First-principles data

| compound | symmetry | case | method | remark | result |
|---|---|---|---|---|---|
| N2* → 2 N* on Ni(111) | - | - | r2SCAN+rVV10//rev-vdW-DF2 | the same calculation in rev-vdW-DF2 missed its lab check | activation barrier from the adsorbed reactant 2.10 eV; energy of the transition state relative to the gas-phase reactant 1.51 eV |
| polar orthorhombic (Pca21) ZrO2 with Ca on 3.12% of the cation sites and Nb on 6.25% of the cation sites | - | stress-free, one quasi-random Zr29Nb2CaO64 cell | r²SCAN | not checked against measurements | lattice constant a 5.288 Å; lattice constant b 5.068 Å; lattice constant c 5.098 Å |
| electron-impact cracking of FeH2 gas to FeH⁺ + H + 2e⁻ | - | - | PBE0-D3(BJ)//ωB97X-D3(BJ) | not checked against measurements | thermochemical threshold energy at 0 K 10.24 eV |
| gas-phase reaction ZnMe(NHMe) → ZnHMe + HN=CH2 | - | - | r2SCAN-D4//PBE0-D3(BJ) | not checked against measurements | activation enthalpy at 298 K (one step) 160.8 kJ/mol |
| amino-functionalized (001) facet of monoclinic-phase HfO2, carrying 3.8 NH2 bridges and 3.8 OH bridges per nm² | - | surface Hf atom (bonded to 5 O and N, and to N of the adsorbate; 1.1 Å below the adsorbate-free surface's top heavy atom) beside the adsorbed product of the step N-H* + Hf(NMe2)4 → N-Hf(NMe2)3* + HNMe2, coverage 0.95 per nm² | PBEsol ΔSCF on r2SCAN+rVV10 geometries | its lab check passed, but had no case like this; the surface is metastable, as it has a lower form; the product may have lower forms; less sure for a transition metal in a compound | core-level Hf 4f7/2 binding-energy shift (relative to the substrate's own line) -0.24 eV |
| w-Al0.75Sc0.25N:Ga with Ga at 16.7% of cation sites | - | (0001) film at +1% biaxial strain, one quasi-random Al28Sc12Ga8N48 cell, uniform polarization reversal through the layered hexagonal structure | r2SCAN+rVV10 | not checked against measurements | switching barrier 265.8 meV per formula unit; energy of the reversed state relative to the start, with the dopants left in place 4.7 meV per formula unit |
| substrate-free ZrO2 film 3 cation layers thick, cut parallel to the (111) plane of the cubic Fm-3m crystal | - | bare, held to its symmetry | HSE06 on r2SCAN+rVV10 geometries | not checked against measurements; keeps its phase only while its symmetry is held | surface energy (mean of both faces) 1.0 J/m²; energy relative to the bulk monoclinic (P21/c) phase 624.1 meV per cation; magnitude of the difference between its faces' vacuum levels 0.00 eV |
| zinc-blende InSb | - | point defect Na_i | r2SCAN+rVV10 with HSE06 band edges | a lower state may be missing; this method missed its lab check | highest stable charge 1 e; lowest stable charge 0.00 e |
| the gas-phase dissociation MoF4 → MoF3 + F | - | - | r2SCAN-D4//ωB97X-D3(BJ) | not checked against measurements | bond dissociation energy at 0 K 4.70 eV |
| wurtzite GaN, 180° domain wall, (11-20) wall plane | - | the armchair inversion boundary, at +2% biaxial strain across the polar axis | r2SCAN+rVV10 | this method missed its lab check | expansion across the wall 6 pm |
| adsorbed COOH on Si-terminated NiSi2(111) | - | - | rev-vdW-DF2 | - | shortest bond from adsorbate C to surface Si 1.95 Å; longest O-C bond length within the adsorbate 1.36 Å; O-H bond length within the adsorbate 0.98 Å |
| amorphous In-Ga oxide (In:Ga = 1:5) | - | O atom (bonded to 3 Ga; to 1 In and 2 Ga without the defect; 2.67 Å from the defect) at an O vacancy holding one H (charge -1; as H on metal; the missing O was bonded to 3 Ga; nearest metals Ga at 1.8 Å, Ga at 1.9 Å, Ga at 2.2 Å, Ga at 3.3 Å and Ga at 3.9 Å) | r²SCAN | not checked against measurements; a learned potential made the glass; metals trap two of the electrons, and in HSE06 such forms are almost never as stable as charge +1; without the cell's charged background, about 0.2 eV higher per unit of positive charge; with the core hole its sign may differ | initial-state O 1s binding-energy shift (relative to its element's mean in the defect-free film) -0.28 eV; initial-state O 1s binding-energy shift (relative to the same atom without the defect) -0.22 eV |
| dissociation of adsorbed SiH3SiH2SiH2 into adsorbed SiH2SiH2 and SiH3 on Si-terminated hexagonal MoSi2(10-11) | - | - | rev-vdW-DF2 | this method missed its lab check; a bond is so stretched that an adsorbate may be little more than its pieces; only an estimate, as no saddle converged; further bonds break past the saddle | activation barrier from the adsorbed reactant 0.79 eV |
| AlN(0001) with three NH2 and one NH3 per four surface Al atoms | - | reaction Mo(cht)(CO)3 → Mo(cht)(CO)2* + CO (Mo(cht)(CO)3 = tricarbonyl(cycloheptatriene)molybdenum), 1.00 nm² cell, gas at 10 Pa | transition-state theory on HSE06-D3(BJ)//r2SCAN+rVV10 | r2SCAN+rVV10 missed its lab check on sticking probabilities; the polar slab has an unscreened field | Arrhenius activation energy of the reaction from the adsorbed state (250 °C) 1.73 eV; log10 of the rate constant of the reaction from the adsorbed state in s⁻¹ (250 °C) -3.9; log10 of the reverse rate constant in s⁻¹ (250 °C) 6.1; log10 of the reaction probability per collision (250 °C) -15.6 |
| H-covered Si(110) | - | reaction GeH4(g) + H* → GeH3* + H2(g) (exchange with a surface group; the molecule's Ge atom gives one of its own H atoms to the leaving group, and takes the surface's) at a surface Si atom, 1.25 nm² cell | HSE06-D3(BJ)//r2SCAN+rVV10 | not checked against measurements | adsorption energy before reaction (negative if bound) -0.22 eV; reaction energy (from the separated reactants to the separated products) -0.33 eV; reaction energy (from the separated reactants to the adsorbed products, before desorption) -0.38 eV; desorption energy of the gaseous product 0.05 eV |
| amorphous In-Ga-Zn oxide (In:Ga:Zn = 3:1:2) | - | 10 non-hydroxyl O atoms (those within 4 Å of the defect) at interstitial H (charge -1; as a hydroxyl; nearest metals Zn at 2.5 Å, Ga at 2.9 Å, In at 2.9 Å, Ga at 2.9 Å and In at 3.0 Å) | r²SCAN | not checked against measurements; a learned potential made the glass; it may ionize in a larger cell; metals trap two of the electrons, and in HSE06 such forms are almost never as stable as charge +1; without the cell's charged background, about 0.2 eV higher per unit of positive charge | mean initial-state O 1s binding-energy shift (relative to the same atoms without the defect) 0.24 eV |
| alpha-Al2O3 | - | point defect Fe_i, charge +2, no free-carrier scattering, 1e20 defects/cm³, averaged over directions | HSE06 (partly with r2SCAN force constants) + T-matrix and Boltzmann transport | the same calculation in r2SCAN missed its lab check on dopants that give free carriers; the defect's scattering is probably a little low | reduction of the lattice thermal conductivity at 300 K 20 %; added thermal resistivity at 300 K 6.9 m K/kW |
| hydroxylated (111) facet of bixbyite-structured In2O3 with 3.4 bridged OH groups/nm² | - | band of the symmetric Si-C stretch of CH3 bonded to Si (one mode per cell) at the reacting site after the step O-H* + SiMe3(NMe2) → O-SiMe3* + HNMe2, 1.8 nm² cell | GGA-PBEsol | such values missed their lab check in r2SCAN+rVV10; the product may have lower forms | harmonic wavenumber 601 cm-1 |
| one added water molecule (whole or as two hydroxyls) in amorphous Ga-Zn oxide (Ga:Zn = 2:1) | - | at a site beside a void where it rests at charge 0 as a whole molecule, with O bonded to Zn at 2.14 Å | HSE06 (relaxed in HSE06) | a learned potential made the glass; not checked against measurements, and a related check on crystals missed; one site in one model; includes a lasting rearrangement of the glass | energy as two hydroxyls less that as the whole molecule -0.01 eV |
| reaction Al(CH3CH(CH2)CH3)(iPr-amd)* → Al(iPr-amd)* + CH3CH(CH2)CH3* on Al/Co-terminated CoAl(110) | - | iPr-amd: N,N'-diisopropylacetamidinate | optB88-vdW//rev-vdW-DF2 | the same calculation in rev-vdW-DF2 missed its lab check | activation barrier from the adsorbed reactant 0.23 eV |
| solid Sn(C8H21N2Si2)2 (C8H21N2Si2 has SMILES CC(=N[Si](C)(C)C)[N-][Si](C)(C)C) | - | molecular crystal, space group Pbcn, 4 formula units per primitive cell | rev-vdW-DF2 | - | density 1.326 g/cm³; shortest lattice constant 11.007 Å; middle lattice constant 11.901 Å; longest lattice constant 19.943 Å |
| 1L-SnS (SnS-type) | - | at +4% strain along the armchair axis with the other axis held, relaxed from a polar start | LDA | not checked against measurements | valence band maximum relative to the vacuum above -4.718 eV; conduction band minimum relative to the vacuum above -3.533 eV |
| isolated neutral Ar–Cu diatomic system | - | lowest electronic state found, head-on collision, by centre-of-mass energy | scalar-relativistic MP2 | not checked against measurements | distance of closest approach (at 1 eV) 1.950 Å; distance of closest approach (at 3 eV) 1.687 Å; distance of closest approach (at 10 eV) 1.432 Å; distance of closest approach (at 30 eV) 1.193 Å; distance of closest approach (at 100 eV) 0.919 Å; distance of closest approach (at 300 eV) 0.700 Å |
| gas-phase DEA reaction C2H5Br + e⁻ → CH3CHBr + H⁻ | - | parent molecule: bromoethane | r2SCAN-D4//ωB97X-D3(BJ) | not checked against measurements | thermochemical threshold energy at 0 K 3.24 eV |
| zinc-blende GaP | F-43m, #216 | point defect Y_Ga, neutral | GGA-PBEsol | from a small supercell, whose images affect the defect strongly | distance from Y to P (the 4 nearest P) 2.62 Å; stretching force constant between Y and P (the 4 nearest P) 7.8 eV/Å² |
| gas-phase oxidative addition of NH3 to Ir(CH2CHCH2)(CO)3 to form IrH(CH2CHCH2)(NH2)(CO)3 | - | - | transition-state theory with Eckart tunneling on PW6B95-D3(BJ)//ωB97X-D3(BJ) | the same calculation in ωB97M-V missed its lab check on rates; may be far slower at low pressure | log10 of the rate constant in cm³ molecule⁻¹ s⁻¹ (100 °C, high-pressure limit) -39.3; log10 of the rate constant in cm³ molecule⁻¹ s⁻¹ (200 °C, high-pressure limit) -33.8; log10 of the rate constant in cm³ molecule⁻¹ s⁻¹ (300 °C, high-pressure limit) -30.1; log10 of the rate constant in cm³ molecule⁻¹ s⁻¹ (400 °C, high-pressure limit) -27.5 |
| electron-impact cracking of POF2 gas to PF2⁺ + O + 2e⁻ | - | - | ωB97M-V//ωB97X-D3(BJ) | not checked against measurements | thermochemical threshold energy at 0 K 13.77 eV |
| isolated neutral Ga–Tl diatomic system | - | lowest electronic state found | scalar-relativistic r2SCAN | - | highest occupied orbital energy (2.4 Å apart) -4.19 eV |
| beta-Si3N4 | - | point defect Ta_Si, net spin 0 μB at charge +1 and 1 μB at charge 0 | HISS | such values missed their lab check | emission width at 0 K (electron capture at charge +1) 0.52 eV; emission width at 0 K (hole capture at charge 0) 0.53 eV |
| Si-Si bond breaking by HF in the presence of H3O⁺ in water for silicon modeled as a Si(SiH3)(OH)2-SiH3 cluster | - | 3 further explicit waters, etchant at 1 mol/L, its parts already together, associative path | r2SCAN-D4/SMD//B3LYP-D4 | this method missed its lab check | Gibbs energy of the reactant complex relative to the separated reactants (25 °C) 21.1 kJ/mol; Gibbs energy of the first transition state relative to the separated reactants (Si-F forms and H transfer, 25 °C) 75.5 kJ/mol; Gibbs energy of the intermediate relative to the separated reactants (adduct, 25 °C) 60.0 kJ/mol; Gibbs energy of the second transition state relative to the separated reactants (Si-Si breaks and 2 H transfers, 25 °C) 91.8 kJ/mol; Gibbs energy of the product complex relative to the separated reactants (25 °C) -97.1 kJ/mol |
| amorphous mixed oxide of indium, gallium and zinc in the atomic proportions 4:2:3 | - | O atom (bonded to 2 In, 1 Ga and 1 Zn; 2.72 Å from the defect) at an O vacancy holding one H (charge +1; as H on metal; the missing O was bonded to 3 In and 1 Zn; nearest metals In at 2.1 Å, In at 2.3 Å, Zn at 2.3 Å, In at 2.4 Å and Zn at 3.2 Å) | r²SCAN | not checked against measurements; a learned potential made the glass; without the cell's charged background, about 0.2 eV higher per unit of positive charge; with the core hole its sign may differ | initial-state O 1s binding-energy shift (relative to its element's mean in the defect-free film) 0.33 eV; initial-state O 1s binding-energy shift (relative to the same atom without the defect) 0.44 eV |
| thermal ALD of NiAl on Al/Ni-terminated NiAl(110) from Ni(PF3)4, then AlH3(N(CH3)3) | - | doses: 10 Pa for 2 s then 100 Pa for 10 s, with 5 s purges | a mean-field microkinetic model on RPBE//rev-vdW-DF2 (worse than guessing on published processes) | this model missed its lab check; the cycles deposit an excess of the co-reactant's metal; the co-reactant alone keeps depositing its own metal | net Al growth per cycle (400 °C) 1.1e+07 atoms/nm²; net Ni growth per cycle (400 °C) 0.00 atoms/nm² |